[optB88-vdW//rev-vdW-DF2] reaction Ir(CH2CHCH2)3(g) + 3/2 H2(g) → Ir(s) + 9/2 C2H4(g) (remark: this method missed its lab check, putting depositions too far uphill): ΔE_rxn (electronic) = -0.27 eV, free energy change of the reaction at 200 °C, 1 bar of each gas = -2.05 eV, free energy change of the reaction at 300 °C, 1 bar of each gas = -2.43 eV, free energy change of the reaction at 400 °C, 1 bar of each gas = -2.80 eV